Computed values

We ran r2SCAN meta-GGA on ZrNbNi2 (space group Pm) and found that its density of states within about 0.2 eV of the Fermi level is 0.988 states/eV per atom and its mean Fermi velocity is 1.986 10⁵ m/s.

When Ti5AlI2 (space group I4/mmm) (uniaxial [001] strain of -3%) is calculated with DFT-LDA (remark: doubtful: the average over energy may be far from the value at the Fermi level itself, and can even change the other way), the density of states within about 0.2 eV of the Fermi level is 1.039 states/eV per atom.

When ordered RuGe0.5Si0.5 (space group P4/mmm) (at 8 gigapascals) is calculated with r2SCAN meta-GGA, the density of states within about 0.2 eV of the Fermi level is 0.142 states/eV per atom.

We ran DFT-LDA on AlB3N3As (space group P3m1) (at 4 gigapascals) and found that its density of states within about 0.2 eV of the Fermi level is 0.219 states/eV per atom.

We ran rSCAN on ordered Hf0.5Zr0.25Ti0.25N (space group Cm) and found that its density of states within about 0.2 eV of the Fermi level is 0.356 states/eV per atom.

When Sr2CuO3 (space group Immm) (under biaxial strain of +1.5% in the (001) plane, other dimensions fixed) is calculated with DFT (PBEsol), the density of states within about 0.2 eV of the Fermi level is 0.117 states/eV per atom, the energy relative to the unstrained cell is 4.091 meV/atom and the mean in-plane stress, positive in tension is 3.235 GPa.

We ran r2SCAN meta-GGA on CoNiCuIn (space group F-43m) (remark: doubtful) and found that its density of states within about 0.2 eV of the Fermi level is 1.010 states/eV per atom.

We ran revTPSS on YFe2Si2 (space group I4/mmm) and found that its density of states within about 0.2 eV of the Fermi level is 0.925 states/eV per atom.

We ran DFT (PBEsol) on Ti3In (space group Pm-3m) and found that its density of states within about 0.2 eV of the Fermi level is 1.048 states/eV per atom and its mean Fermi velocity is 2.166 10⁵ m/s.

When TaVSe5 (space group I4mm) (at 2 gigapascals) is calculated with DFT (PBE), the density of states within about 0.2 eV of the Fermi level is 0.642 states/eV per atom and the spin polarisation near the Fermi level is 8.50 %.

When ScZr3Si4 (space group Imm2) (ε_biax = +1% in the (001) plane) is calculated with DFT (PBE), the density of states within about 0.2 eV of the Fermi level is 0.474 states/eV per atom, the energy relative to the unstrained cell is 3.010 meV/atom and the mean in-plane stress, positive in tension is 2.801 GPa.

We ran TPSS on TaNb3VN5 (space group R3m) (at 6 gigapascals) and found that its density of states within about 0.2 eV of the Fermi level is 0.526 states/eV per atom.